Calculated properties

compound; space group; system; functional; remark; theoretical energy gap between occupied and unoccupied states [eV]
monoclinic Al5NAs3Sb; Cm; Si substituting for As (site 1 of 3), 1 of 18 replaced; LDA; -; 0.000
hexagonal LiNbO2; P63/mmc; B substituting for O, 1 of 16 replaced; vdW-DF-cx; doubtful: the moment doesn't fit the electron count, so bands are partly filled on this k-mesh; 0.000